Computed values

Cl diffusion along a Σ9 symmetric tilt grain boundary in bcc Mo with (221) boundary plane and [1-10] tilt axis by RPBE (remark: the same calculation in r2SCAN missed its lab check) -> migration barrier of the pair of substitutional Cl and a vacancy on Mo sites (along [1-10]) 1.70 eV, migration barrier of the pair of substitutional Cl and a vacancy on Mo sites (along [11-4]) 2.29 eV, migration barrier of the Cl interstitial or interstitialcy (along [1-10]) 1.90 eV, migration barrier of the Cl interstitial or interstitialcy (along [11-4]) 2.09 eV
Cl diffusion along the coincidence interface of Mo(001) with TiN(001), 8:9 coincidence cell, rotation angle 45°, TiN strained by -0.7% and -0.7% by DFT-PBEsol (remark: the same calculation in r2SCAN missed its lab check; an idealized interface) -> migration barrier of the pair of substitutional Cl and a vacancy on Mo sites (along [010]) 2.07 eV, migration barrier of the pair of substitutional Cl and a vacancy on Mo sites (along [-100]) 2.07 eV, migration barrier of the Cl interstitial or interstitialcy (along [010]) 1.85 eV, migration barrier of the Cl interstitial or interstitialcy (along [-100]) 1.85 eV